EAM (force field) predicts that Pt2NiCu3 (space group C2/m) has a frequency of the lowest Γ-point optical mode (negative values denote imaginary frequencies) of 80.55 cm^-1. MACE-MPA-0 (machine-learned potential) gives BaNi2Si (space group R-3m, rhombohedral) a frequency of the lowest Γ-point optical mode (negative values denote imaginary frequencies) of 52.21 cm^-1. GGA-PBEsol gives RuBiSb (space group P2_1/c, monoclinic) a frequency of the lowest Γ-point optical mode (negative values denote imaginary frequencies) of 50.39 cm^-1. rVV10 predicts that Hf2TiSe4Te2 (space group C2/m, monoclinic) has a frequency of the lowest Γ-point optical mode (negative values denote imaginary frequencies) of 47.44 cm^-1.